| formula | symmetry | case | functional | remark | result |
|---|---|---|---|---|---|
| OH-terminated amorphous SiO2 (4.1 OH nm⁻²) | - | reaction C4H7O2* + H* → C3H8 + CO2* at a full inhibitor layer of butanoic acid (bound by nPrCOOH + OH* → C4H7O2* + H2O; 3.4 per nm²), surface cell area 1.45 nm² | rev-vdW-DF2//r2SCAN+rVV10 | r2SCAN+rVV10 missed its lab check on layers' densities and losses; one patch of a glass that a learned potential made; the slab has a lower form | ΔEr (gaseous product desorbed) 1.82 eV |
| IGZO | No. 10 | interstitial F adjacent to In-site W (F_i–W_In), ordered cation sublattice, most stable configuration taken separately for each charge state | HSE06 | not checked against measurements | ΔE^f (q = +2, EF = Ev, hydrostatic, ΔV/V0 = -1.5%) 194 meV; ΔE^f (q = +2, EF = Ev, hydrostatic, ΔV/V0 = +1.5%) -204 meV; formation energy at -2% (001) biaxial strain relative to the unstrained crystal, charge state +2, Fermi level at the valence band maximum -197 meV; formation energy at +2% (001) biaxial strain relative to the unstrained crystal, charge state +2, Fermi level at the valence band maximum 180 meV; strain-induced shift in formation energy for charge state q = +2 with EF at the valence band maximum, uniaxial stress along [100], ε = -1% -62 meV; strain-induced shift in formation energy for charge state q = +2 with EF at the valence band maximum, uniaxial stress along [100], ε = +1% 49 meV |
| aluminum | No. 225 | interstitial O (O_i) | LAK + defect scattering theory | - | Δρ0/c in the dilute limit 3.23 μΩ cm per at.% |
| the gas-phase reaction Ir(hfac)(chd) → Ir(chd) + hfac | - | chd: 1,3-cyclohexadiene, hfac: hexafluoroacetylacetonato | a collision-limit estimate on ωB97M-V//PBE0-D3(BJ) | not checked against measurements | upper limit of log10 k∞ (k∞ in s⁻¹) at 200 °C -37.0; upper limit of log10 k∞ (k∞ in s⁻¹) at 300 °C -26.7; upper limit of log10 k∞ (k∞ in s⁻¹) at 400 °C -19.5 |
| gaseous MnI(CO)5 | - | name: pentacarbonyliodomanganese | ωB97M-V//ωB97X-D3(BJ) | - | I 5p contribution to the orbital from which the electron is removed in vertical ionisation 76 %; Mn 3d contribution to the orbital from which the electron is removed in vertical ionisation 20 %; root-mean-square radius of the orbital emptied on vertical ionisation 1.9 Å |
| zinc-blende AlAs | F-43m | interstitial O, charge -2, no free-carrier scattering, 1e20 defects/cm³ | r2SCAN + T-matrix and Boltzmann transport | this method missed its lab check on dopants that give free carriers; the defect's scattering is probably a little low | κ_lat at 300 K with boundary scattering (L = 20 nm) 5.90 W/m·K; κ_lat at 300 K with boundary scattering (L = 100 nm) 11.5 W/m·K; κ_lat at 300 K with boundary scattering (L = 1000 nm) 21.4 W/m·K |
| amorphous multicomponent oxide with In, Ga and Zn cations in a mole ratio of 2:1:1 | - | Zn atom (neighbours O at 1.87, 1.95, 1.97 and 2.12 Å; nearest metal Zn at 2.87 Å; 4.55 Å from the defect) at interstitial H (charge 0; as H on metal; nearest metals In at 1.9 Å, Ga at 2.5 Å, In at 3.0 Å, Zn at 3.2 Å and In at 3.3 Å) | LAK on r2SCAN geometries | a learned potential made the glass; the structure isn't a minimum in HSE06; this form is never the stable one in HSE06 | s contribution to the local spin moment in the PAW sphere -0.001 electrons; p-orbital spin population in the atom's PAW sphere 0.001 electrons; d-orbital spin population in the atom's PAW sphere 0.010 electrons |
| hydroxylated monoclinic ZrO2(-111), with 4.5 bridging OH per nm² | - | reaction [C4H9S]* + HfCl4 → Cl* + [C4H9S]HfCl3 at a full inhibitor layer of butanethiol (bound by BuSH + OH* → C4H9S* + H2O; 3.0 per nm²), less one molecule per cell,, 1.33 nm² cell, gas at 10 Pa | transition-state theory on ωB97M-V//r2SCAN+rVV10 | not checked against measurements; from a constrained structure, not a true saddle; the products lie above the transition state; the top may be a constrained point on the way into the layer; with estimated vibrations | log k (base 10, k in s⁻¹) for the surface reaction from the adsorbed state at 250 °C -3.3 |
| bimolecular gas-phase abstraction step SiH3 + TiF4 → SiH3F + TiF3 | - | - | ωB97M-V//ωB97X-D3(BJ) | this method missed its lab check on transition metals' reaction enthalpies | H(products) − H(reactants) at 298 K -95.1 kJ/mol; ΔG of reaction at 100 °C and 1 bar -101.1 kJ/mol; ΔG of reaction at 200 °C and 1 bar -102.3 kJ/mol; ΔG of reaction at 300 °C and 1 bar -103.3 kJ/mol; ΔG of reaction at 400 °C and 1 bar -104.2 kJ/mol |
| diamond (carbon) | - | interstitial Si (Si_i), neutral charge state, spin moment 2 μB, defect density 1×10²⁰ cm⁻³ | HSE06 (partly with r2SCAN force constants) + T-matrix and Boltzmann transport | the same calculation in r2SCAN missed its lab check; leaves out scattering by the defect's spin or reorientation; from a small supercell, whose images affect the defect strongly | κ_lat at 300 K with boundary scattering (L = 20 nm) 58.0 W/m·K; κ_lat at 300 K with boundary scattering (L = 100 nm) 140 W/m·K; κ_lat at 300 K with boundary scattering (L = 1000 nm) 264 W/m·K |
| Hf5Ir3 | No. 193 | crystal structure from r2SCAN | LAK + Boltzmann transport with a constant mean free path | the same calculation in r2SCAN missed its lab check; so anisotropic that a polycrystal's value can lie far from the mean | 295 K ordinary Hall coeff. (low field, B along a, − for electrons, + for holes) -5.09 ×10⁻¹⁰ m³/C; weak-field ordinary Hall constant at 295 K for a c-axis field (positive if hole-like) -13.9 ×10⁻¹⁰ m³/C; ordinary ⟨RH⟩ (295 K, B → 0, orientation average) -8.03 ×10⁻¹⁰ m³/C |
| surface reaction Al(CH3)2Cl2_ads → Al(CH3)Cl2_ads + CH3_ads at the Al/Rh-terminated (110) surface of RhAl | - | - | r2SCAN+rVV10//rev-vdW-DF2 | this method puts whole depositions too far uphill | reaction energy for separately adsorbed reactants and products -0.65 eV |
| Ruddlesden-Popper-type Sr3Ti2O7 with barium substituting for 2 of the strontium atoms in 2 formula units | - | lowest arrangement found, stress-free, space group I4/mmm, the ideal Ruddlesden-Popper cell's axes a ≤ b | LDA | not checked against measurements | lattice constant a 3.889 Å; length of lattice vector b 3.889 Å; unit-cell edge length c 20.200 Å; unit-cell volume per formula unit (V/Z) 152.74 Å³; avg. ∠M–X–M (X = anion linking MX₆ octahedra) 179.5 degrees |
| a-Si3N4 with 4.3 NH2/nm² and 4.3 NH/nm² | - | reaction [C5H7O2]* + Hf(MeCp)2Me2 → Me* + [C5H7O2]Hf(MeCp)2Me (Hf(MeCp)2Me2 = dimethylbis(methylcyclopentadienyl)hafnium) at a full inhibitor layer of acetylacetone (enol) (bound by Hacac + NH2* → C5H7O2* + NH3; 3.4 per nm²), less one molecule per cell,, surface cell area 1.16 nm² | optB88-vdW//r2SCAN+rVV10 | not checked against measurements; from a constrained structure, not a true saddle; its edge-sharing tetrahedra may be unusually reactive; one patch of a glass that a learned potential made; the slab has a lower form | apparent activation energy relative to the separated reactants 2.92 eV; activation barrier relative to the adsorbed state 4.09 eV |
| O vacancy filled by one H in amorphous In-Ga-Zn oxide, In:Ga:Zn atomic ratio 5:1:6 | - | q = -1, d(H–In) = 1.86 Å, 2.06 Å, d_min(H···O) = 2.50 Å | r2SCAN | a learned potential made the glass; this method's wavenumbers just missed their lab check | top harmonic frequency among the H vibrations 1350 1/cm; H Bader charge -0.45 e |
| a vacancy of N at the 180° domain wall on (10-10) in wurtzite AlN | - | the zigzag inversion boundary IDB*, at +2% biaxial strain across the polar axis, charge +1, one defect per 93 Å² of wall, wall moving held flat | LDA on r2SCAN+rVV10 geometries | not checked against measurements | clean-wall barrier for an equal wall area 2.367 eV |
| neutral aqueous hydrolysis of WO2(OH)–OWO2OH (a cluster mimicking WO3) at the W–O bond | - | +3 explicit H2O, pure H2O, hydrolysis | ωB97M-V/SMD//B3LYP-D4 | this method missed its lab check; the change with temperature is unreliable; the metal has fewer neighbors than in many solids, so may react far more easily than its film; the metal may hold too few waters; ωB97M-V's barriers on metals are below measured ones; forms with a further bridge, which can be much lower, were left out | Gibbs free energy of activation ΔG‡ at 80 °C for the greatest climb from the reactants or any previously reached minimum 53.4 kJ/mol; common logarithm of the transition-state theory (TST) rate per bond per second in pure water at 80 °C 5.0; Gibbs free energy of activation ΔG‡ at 160 °C for the greatest climb from the reactants or any previously reached minimum 55.7 kJ/mol; common logarithm of the transition-state theory (TST) rate per bond per second in pure water at 160 °C 6.2 |
| amorphous TiO2 with 4.1 OH per nm² | - | reaction [C4H9O3P]H* + MoCl5 → [C4H9O3P]MoCl4* + HCl at a full inhibitor layer of butylphosphonic acid (bound by BuPO3H2 + OH* → PC4H10O3* + H2O; 3.4 per nm²), less one molecule per cell,, 1.46 nm² cell, gas at 10 Pa | transition-state theory on optB88-vdW//r2SCAN+rVV10 | not checked against measurements; from a constrained structure, not a true saddle; one patch of a glass that a learned potential made; the products lie above the transition state; the reference layer relaxed to a lower form; with estimated vibrations | Ea(from adsorbed state, 400 °C) in the Arrhenius rate law 0.57 eV; log k (base 10, k in s⁻¹) for the surface reaction from the adsorbed state at 400 °C 8.9; log10 of the reactive sticking probability at 400 °C -0.7 |
| an isolated pair of neutral Ar and Rh atoms | - | lowest electronic state found, head-on collision, by centre-of-mass energy | scalar-relativistic LDA | not checked against measurements | minimum interatomic separation R_min in a collision at 1000 eV 0.565 Å; minimum interatomic separation R_min in a collision at 3000 eV 0.3869 Å |
| neutral Si atom interacting with a neutral Ag atom in vacuum | - | lowest electronic state identified | scalar-relativistic r2SCAN | - | E(next) − E(lowest) for the electron configurations found at R = 0.3 Å 0.11 eV; E(next) − E(lowest) for the electron configurations found at R = 0.35 Å 0.01 eV; E(next) − E(lowest) for the electron configurations found at R = 0.4 Å 0.12 eV; E(next) − E(lowest) for the electron configurations found at R = 0.8 Å 0.28 eV; E(next) − E(lowest) for the electron configurations found at R = 1.2 Å 0.73 eV; E(next) − E(lowest) for the electron configurations found at R = 1.3 Å 0.41 eV |
| the gas-phase dissociation BCl2(dmp) → BCl(dmp) + Cl | - | dmp: 3-dimethylaminopropyl | r2SCAN-D4//ωB97X-D3(BJ) | not checked against measurements | bond dissociation energy (BDE) at 0 K 4.88 eV |
| amorphous HfO2 with 6.7 OH per nm² | - | reaction [C4H9S]* + MoO2Cl2 → Cl* + [C4H9S]MoO2Cl at a full inhibitor layer of butanethiol (bound by BuSH + OH* → C4H9S* + H2O; 3.3 per nm²), 1.19 nm² cell, gas at 10 Pa | transition-state theory on r2SCAN+rVV10 | not checked against measurements; from a constrained structure, not a true saddle; one patch of a glass that a learned potential made; the constraint may raise the top; the products lie above the transition state; with estimated vibrations | Ea(from adsorbed state, 400 °C) in the Arrhenius rate law 0.60 eV; log10 of the prefactor of the reaction from the adsorbed state in s⁻¹ at 400 °C 13.2; log k (base 10, k in s⁻¹) for the surface reaction from the adsorbed state at 400 °C 8.8; log10 of the reactive sticking probability at 400 °C -0.5 |
| Zr4Al3 | P6/mmm | stoichiometric crystal | r2SCAN + transition-state theory with r2SCAN vibrations | this method missed its lab check on diffusion in compounds; leaves out a mechanism that could be faster; a lower path may exist | local Arrhenius slope −kB ∂ln D/∂(1/T) at 300 °C for net-transport, non-tracer D of Zr along c 2.63 eV; base-10 logarithm of the net-transport diffusion coefficient of zirconium along [001], as distinct from its tracer value, in cm²/s at 100 °C -37.3; base-10 logarithm of the net-transport diffusion coefficient of zirconium along [001], as distinct from its tracer value, in cm²/s at 300 °C -24.8; base-10 logarithm of the net-transport diffusion coefficient of zirconium along [001], as distinct from its tracer value, in cm²/s at 400 °C -21.4; D0,c(Zr), net-transport diffusivity, not tracer 0.02 cm²/s; activation volume for net-transport (non-tracer) diffusion of Zr along the c axis 0.47 atomic volumes |
| W at the Rh(111)‖3C-SiC(111) coincidence interface, SiC being Si-terminated | - | 0.75 nm² of interface per solute atom, surface cell ratio 4:3, relative rotation 30°, residual SiC strain 0.7% / 0.7% | RPBE | not checked against measurements; an idealized interface, with no sites tried inside the SiC | segregation energy at the most stable site, relative to a substitutional site in bulk Rh (negative = favorable segregation) -0.07 eV |
| neutral Rb atom interacting with a neutral Ba atom in vacuum | - | lowest-energy state found, with respect to the isolated atoms | scalar-relativistic r2SCAN | not checked against measurements | interatomic potential at 0.8 Å 613.4 eV; interatomic potential at 0.9 Å 396.3 eV; interatomic potential at 1 Å 268.9 eV; interatomic potential at 1.1 Å 188.0 eV; interatomic potential at 1.2 Å 133.6 eV; interatomic potential at 1.3 Å 95.34 eV |
| surface reaction CCHO(ads) + O(ads) → CCO(ads) + OH(ads) on Ru(10-11) | - | - | RPBE//rev-vdW-DF2 | - | activation barrier with respect to the separately adsorbed reactants 1.36 eV |
| In2O3 (Ia-3) at a substitutional Sc doping level of 1.9×10²¹/cm³ (6.25% of In positions) | - | periodically repeated neutral dopants, site with 6 O neighbors and point symmetry 2, r2SCAN lattice constants of the pristine host, no SOC | LAK on r2SCAN geometries | the same calculation in HSE06 missed its lab check; another form is close in energy, and other methods may prefer it | theoretical Eg(doped) − Eg(undoped), taken between host-like band edges 0.183 eV |
| C49 ZrSi2(001)/C49 ZrSi2(001) interface with 7.3 × 10¹⁴ O atoms/cm² | - | bottom-up layer sequence, 0° between close-packed rows | PBEsol | the same calculation in r2SCAN missed its lab check; an idealized interface; the parted faces rebuild; a lower structure may exist | work of separation for the easiest cleavage plane 1.53 J/m² |
| gas-phase electron-impact dissociative ionization e + SiHClBr2 → SiHBr2⁺ + Cl + 2e | - | - | CCSD(T)//ωB97X-D3(BJ) | not checked against measurements | thermochemical threshold Eth(0 K) 12.22 eV |
| isolated neutral W–W atom pair | - | lowest-energy state found, with respect to the isolated atoms | scalar-relativistic LDA | not checked against measurements | interatomic potential at 0.45 Å 7222.2 eV; interatomic potential at 0.5 Å 5071.8 eV; interatomic potential at 0.6 Å 2561.2 eV; interatomic potential at 0.7 Å 1374.4 eV; interatomic potential at 0.8 Å 771.4 eV; interatomic potential at 0.9 Å 443.0 eV |
| rs-Al0.67Sc0.33N with 4.17 cation% B | - | relaxed lattice parameters and positions (zero stress), one Al30Sc16B2N48 SQS, no configurational averaging | HSE06 on r2SCAN+rVV10 geometries | this method missed its lab check | theoretical energy gap (counting any defect levels) 2.71 eV |
| Rh(111) with 6.0 Cl per nm² on its terrace | - | etch step *RhCl2 + *Cl → RhCl3(g) (the Rh is an adatom, and takes Cl from the terrace), 0.99 nm² cell | r2SCAN+rVV10 | not checked against measurements; another form of the site takes a further ligand with no barrier; its electronic state is in doubt; r2SCAN+rVV10's magnetism here may be an artefact | ΔEr for forming the adsorbed products, before they desorb -0.05 eV; E_rxn to the adsorbed product (lowest-energy configuration found) -0.22 eV |